First-principles data

crystal & space group & system & method & remark & top zone-centre optical mode [cm⁻¹] \\
\hline
Ga$_4$BAs$_5$ & R3m, #160 & +1% strain along the [11$\bar{2}$0] axis, no transverse cell relaxation & MACE-MPA-0 (machine-learned potential) & without LO-TO splitting & 426 \\
Sn$_2$Pb$_3$SeTe$_4$ & R$\bar{3}$m, #166 & ε$_{biax}$ = +0.8% in the (11$\bar{2}$0) plane & PET-OMat-S (machine-learned potential) & without LO-TO splitting & 136 \\
MgBa$_2$P$_2$ & Cmc2$_1$, #36 & - & GGA-PBEsol & without LO-TO splitting & 290 \\
PbZn$_2$YMg & I$\bar{4}$m2, #119 & - & GGA-PBEsol & without LO-TO splitting & 265 \\
SnIn$_5$Sb$_3$Te & P1, #1 & uniaxial [010] strain of -3.6% & PET-OMat-S (machine-learned potential) & without LO-TO splitting & 178 \\
Ni$_3$Ir$_3$CrV & P$\bar{6}$m2, #187 & - & MACE-MPA-0 (machine-learned potential) & without LO-TO splitting & 238 \\
PtIr$_5$ & Cmmm, #65 & - & SevenNet-0 (machine-learned potential) & without LO-TO splitting & 174 \\
Al$_7$P$_2$As$_2$Sb$_3$ & I$\bar{4}$m2, #119 & - & GGA-PBEsol & without LO-TO splitting & 410 \\